At the LDA on r²SCAN+rVV10 geometries level, a shorted capacitor of polar (Pca21) Hf0.5Zr0.5O2 (001) between RuAl(110) electrodes (8 cation planes thick, ordered alloy, CsCl-type RuAl strained to fit the film, abrupt single-domain model, polarization counted from cubic fluorite, with 1 O added for each outermost cation at its top interface, polarized toward the top interface) (remark: not checked against measurements) shows a Δ(E_CBM − EF) at the top interface relative to the stoichiometric termination of -0.10 eV.

At the RPBE on r²SCAN+rVV10 geometries level, (001)-oriented polar orthorhombic Hf₀.₅Zr₀.₅O₂ (space group Pca2_1) between short-circuited (110)-oriented tungsten electrodes (thickness: 8 cation planes, alloy: ordered, electrodes: bcc W strained to the film, model: abrupt, single-domain, P reference: cubic fluorite, top interface: 100% Y on the outermost cation sites and 1/2 O removed per site, P direction: bottom to top) (remark: not checked against measurements) shows a Δ(E_CBM − EF) at the top interface relative to the stoichiometric termination of -0.89 eV.

According to r²SCAN+rVV10, (111)-oriented polar orthorhombic ZrO₂ (space group Pca2_1) between short-circuited (0001)-oriented ruthenium electrodes (6 cation planes thick, hcp Ru strained to fit the film, abrupt single-domain model, polarization counted from cubic fluorite, with 1/2 N added for each outermost cation at its top interface, polarized toward the top interface) (remark: not checked against measurements) has a Δ(E_CBM − EF) at the top interface relative to the stoichiometric termination of 0.18 eV.

According to RPBE on r²SCAN+rVV10 geometries, a Pca2_1 Hf₀.₅Zr₀.₅O₂(001) ferroelectric capacitor with Si-terminated CoSi₂(001) electrodes under short-circuit boundary conditions (8 cation planes thick, ordered alloy, fluorite-type CoSi2 strained to fit the film, abrupt single-domain model, polarization counted from cubic fluorite, with 1 O added for each outermost cation at its top interface, polarized away from the top interface) (remark: not checked against measurements; the electrode is strained by up to 5.1%) has a Δ(E_CBM − EF) at the top interface relative to the stoichiometric termination of -0.12 eV.